monoclinic HfO2 in P2_1/c, #14, H–In defect pair (H_i–In_Hf), spin state with total moment 1 μB for defect charge -1 and 0 μB for defect charge -2, metastable form of the defect at charge -2
functional: DD-r2SCAN
remark: one charge is never the lowest (negative U); a lower electronic state was found; the pair isn't bound at some charges; the host also self-traps holes; such values missed their lab check
vertical emission energy if radiative (hole capture at charge -2): 5.47 eV